Crystal  Symmetry  System  Method  Remark  Result
bare tetragonal W2N(001), of the β-Mo2N type  -  ordered monolayer of the carboxylic acid C5H10O2 (R-COOH → RCOO* + ½ H2, R = butyl), 3.64 molecules per nm², 2 per cell  BEEF-vdW on rev-vdW-DF2 geometries  this kind of calculation missed its lab check; such changes were mostly too negative  work function change upon coating -1.33 eV
zinc-blende GaAs  F-43m  C on As's site next to a vacancy of Ga, net spin 0 μB at charge 0 and 1 μB at charge -1, in a metastable form at charge -1  DD-r2SCAN  the same atoms are lower as another defect; the pair isn't bound at some charges; such values missed their lab check  vertical electron photoionization energy of the defect in charge state -1 0.66 eV; vertical luminescence energy for valence-band hole capture, initial defect charge -1 0.69 eV
wurtzite-phase Al0.67Sc0.33N(0001) layer between two platinum (111) contacts held at the same potential  -  8 cation planes thick, ordered alloy (minority cations in zigzag chains), epitaxially strained fcc Pt, ideally abrupt interfaces, single polar domain, Ru as the top electrode's first atomic plane, P down, away from the top interface  PBEsol on r2SCAN+rVV10 geometries  not checked against measurements; an electrode reconstructed  top-interface electron Schottky barrier shift with respect to the unmodified interface -0.24 eV
rhombohedral lanthanum aluminate  -  Hf at the Al position (Hf_{Al}), charge +1, atom: O with 1 Al at 1.85 Å, 1 Hf at 2.02 Å and 4 La at 2.53 to 3.01 Å, 2.0 Å from the defect  r2SCAN ΔSCF  such values missed their lab check  binding-energy shift of the O 1s photoemission peak from its position in the defect-free material 0.42 eV; O 1s initial-state CLS vs. defect-free bulk 0.52 eV; screening contribution to the O 1s binding-energy shift with respect to the pristine crystal -0.10 eV
a-InGaO (In:Ga = 1:2)  -  O atom (bonded to 1 In and 2 Ga; 3.03 Å from the defect) at an O vacancy (charge +2; the missing O was bonded to 3 Ga; nearest metals Ga at 2.1 Å, Ga at 2.4 Å, Ga at 2.5 Å, In at 3.2 Å and Ga at 3.3 Å)  r2SCAN meta-GGA  such values missed their lab check; a learned potential made the glass  ¹⁷O quadrupole coupling constant (C_Q) 5.59 MHz; quadrupolar asymmetry parameter ηQ 0.38
Si(110):H (1 H per top Si)  -  etch step (*Si)(*SiH)Si(OH)2 + H2O(g) + NH3(g) → (*SiH)Si(OH)3 + *SiH + NH3(g) (H2O breaking the Si-Si back bond, with NH3 as the proton's relay; once the site has reacted with 1 H2O), A_cell = 1.25 nm²  HSE06-D3(BJ)//r2SCAN+rVV10 with a ωB97M-V cluster correction  not checked against measurements  E(slab with both reactants co-adsorbed) − E(slab) − ΣE(isolated molecules) -0.90 eV; reaction energy ΔEr (free reactants → free products) -1.60 eV; ΔE (separated reactants → adsorbed products) -1.71 eV; E_des of the gaseous product 0.11 eV
aqueous cleavage of the Hf-O bond of Hf(OH)3-OTi(OH)3 (a cluster model of doped or mixed HfO2) by F⁻  -  with 3 more explicit water molecules and 1 mol dm⁻³ etchant, entering group attaches to the metal first, not the most favourable route found  ωB97M-V/C-PCM//B3LYP-D4  this method missed its lab check; the metal has fewer neighbors than in many solids, so may react far more easily than its film; the metal may hold too few waters; ωB97M-V's barriers on metals are below measured ones; forms with a further bridge, which can be much lower, were left out  Δ‡G at 25 °C (greatest increase from the reactants or any preceding local minimum) 74.1 kJ mol⁻¹
Ni(CO)4_ad → Ni(CO)3_ad + CO_ad on H-precovered NiSi2(111) (Si-term., 5.2 H_ad/nm²)  -  slab cell with a surface area of 1.15 nm²  rev-vdW-DF2  this method missed its lab check on clean surfaces' barriers  coverage-induced shift of the transition-state energy from its clean-surface value, both relative to the gas phase -0.06 eV